PBEsol+DMFT run on Fe6BGe2 (P-62m) finished: long-time d-shell moment in the paramagnet (maximum over sites) = 1.731 μ_B, largest instantaneous d-shell moment m_inst = 2.259 μ_B
PBEsol+DMFT run on ordered Hf0.75Ti0.25Al2 (R3m) finished: long-time d-shell moment in the paramagnet (maximum over sites) = 0.160 μ_B, largest instantaneous d-shell moment m_inst = 1.633 μ_B
PBEsol+DMFT run on Fe2PtNi (I4/mmm), (100) slab, 5.5 Å thick film finished: long-time d-shell moment in the paramagnet (maximum over sites) = 2.839 μ_B, largest instantaneous d-shell moment m_inst = 2.959 μ_B
PBEsol+DMFT run on Mn4SnSb3 (P-6m2), tin-site indium (InSn), substituted fraction x = 1/4 finished: long-time d-shell moment in the paramagnet (maximum over sites) = 2.930 μ_B, largest instantaneous d-shell moment m_inst = 3.200 μ_B
PBEsol+DMFT run on Mo2CrPtN (P4/mmm), neutral Pt vacancy, 30-atom cell finished: long-time d-shell moment in the paramagnet (maximum over sites) = 2.241 μ_B, largest instantaneous d-shell moment m_inst = 2.856 μ_B
PBEsol+DMFT run on Sr2CaRuO6 (Fm-3m) (remark: not the ground state) finished: long-time d-shell moment in the paramagnet (maximum over sites) = 1.305 μ_B, largest instantaneous d-shell moment m_inst = 2.046 μ_B, mass enhancement factor = 2.129
PBEsol+DMFT run on Fe5NiAl6 (Cmmm), (010) slab, 18.1 Å thick film finished: long-time d-shell moment in the paramagnet (maximum over sites) = 1.621 μ_B, largest instantaneous d-shell moment m_inst = 2.151 μ_B, mass enhancement factor = 2.291
PBEsol+DMFT run on TiVGe (P4/nmm), (001) surface, 21.0 Å film finished: long-time d-shell moment in the paramagnet (maximum over sites) = 0.609 μ_B, largest instantaneous d-shell moment m_inst = 1.857 μ_B, mass enhancement factor = 1.413
PBEsol+DMFT run on FeIrB, slab model of the (100) surface, approximately 8 Å thick, indexed in the unit cell of the ordered structure finished: long-time d-shell moment in the paramagnet (maximum over sites) = 2.633 μ_B, largest instantaneous d-shell moment m_inst = 2.829 μ_B
PBEsol+DMFT run on rhodium(IV) oxide (RhO2) (Pa-3) finished: long-time d-shell moment in the paramagnet (maximum over sites) = 0.222 μ_B, largest instantaneous d-shell moment m_inst = 1.361 μ_B, mass enhancement factor = 1.196
PBEsol+DMFT run on Sr2Mn4SiGe3 (Amm2) finished: long-time d-shell moment in the paramagnet (maximum over sites) = 3.399 μ_B, largest instantaneous d-shell moment m_inst = 3.575 μ_B
PBEsol+DMFT run on LaRu2B2, slab model of the (010) surface, roughly 9 Å in thickness, outermost La sites occupied by Y finished: long-time d-shell moment in the paramagnet (maximum over sites) = 0.134 μ_B, largest instantaneous d-shell moment m_inst = 1.515 μ_B, mass enhancement factor = 1.127